Calculations on YPt3P (space group P4mm) with HSEsol (remark: without LO-TO splitting) yield a highest optical phonon frequency at Γ of 470 cm^-1.

Calculations on Hf2TaSe3Te3 (space group P3m1) (-1.5% biaxial strain in the (0001) plane) with rVV10 (remark: without LO-TO splitting) yield a highest optical phonon frequency at Γ of 220 cm^-1.